Simulation summary

FeLa2LiO6 (R-3, no. 148), Lu_La center, 1 in 8 by GGA-PBEsol (remark: not the ground state) → calculated maximum gap around the Fermi energy 0.654 eV, calculated E_LUMO − E_HOMO 0.654 eV
Na3InCl6 (P-31c), neutral Na vacancy (site 2 of 2), 40-atom cell by r²SCAN → calculated maximum gap around the Fermi energy 4.480 eV, calculated E_LUMO − E_HOMO 0.000 eV
rutile tin dioxide (P42/mnm, no. 136), P_O center, 3.12% P by r²SCAN+D3(BJ)-ATM → calculated maximum gap around the Fermi energy 0.949 eV, calculated E_LUMO − E_HOMO 0.949 eV; vs observed: undoped SnO2 (P42/mnm): band gap 3.6 eV (bulk)
monoclinic strontium orthosilicate, Ga_Si center, 1 in 4 by DSH (remark: doubtful) → calculated maximum gap around the Fermi energy 4.597 eV
ordered In0.5Ga0.125Al0.375N (Pm, no. 6), neutral Va_In center (site 4 of 4), 32-atom cell by N12-SX (remark: doubtful: the moment doesn't fit the electron count, so bands are partly filled on this k-mesh) → calculated maximum gap around the Fermi energy 0.527 eV, calculated E_LUMO − E_HOMO 0.000 eV, total spin magnetic moment of the cell 2 Bohr magnetons, maximum local spin moment 0.580 Bohr magnetons
CuNa5O2Te (P4/mmm, no. 123), Sb_Te center, 1 in 4 by HSE06 → calculated maximum gap around the Fermi energy 1.572 eV, calculated E_LUMO − E_HOMO 0.000 eV, total spin magnetic moment of the cell 1 Bohr magnetons, maximum local spin moment 0.516 Bohr magnetons
ordered Ga0.25Al0.75P0.75Sb0.25 (R3m, no. 160), As_P center, 16.7% As by r²SCAN → calculated maximum gap around the Fermi energy 0.875 eV, calculated E_LUMO − E_HOMO 0.875 eV
Ga7PSb6 (P1, no. 1), neutral Va_Sb center (site 1 of 6), 28-atom cell by HSE06 → calculated maximum gap around the Fermi energy 0.306 eV, calculated E_LUMO − E_HOMO 0.000 eV
MgCu2O4 (I41/amd), neutral H interstitial, 28-atom cell by r²SCAN (remark: doubtful: the moment doesn't fit the electron count, so bands are partly filled on this k-mesh) → calculated maximum gap around the Fermi energy 0.380 eV, calculated E_LUMO − E_HOMO 0.000 eV
Ag2Bi2O2SSe (P4mm) by r²SCAN+D3(BJ) → calculated maximum gap around the Fermi energy 0.815 eV, calculated E_LUMO − E_HOMO 0.815 eV
HgTl2CaF6 (P1, no. 1) by r²SCAN+rVV10 → calculated maximum gap around the Fermi energy 3.433 eV, calculated E_LUMO − E_HOMO 3.433 eV
Sr4SbBr5 (C2/m, no. 12), neutral Sb_Br center (site 2 of 3), 30-atom cell by r²SCAN0 → calculated maximum gap around the Fermi energy 2.356 eV, calculated E_LUMO − E_HOMO 2.356 eV